r²SCAN on r²SCAN+rVV10 geometries gives a surface Rh atom (bonded to 9 Rh, and to O of the adsorbate; 0.1 Å above the adsorbate-free surface's top heavy atom) beside intact adsorbed SOCl2 on Rh(111) (clean surface) (θ = 1.01 nm⁻²) (remark: at best metastable, as a reacted form is lower) a Q_Bader of Rh (ground state) of 0.13 e and a net Bader charge of the core-ionized rhodium atom, core-hole charge included of 0.00 e.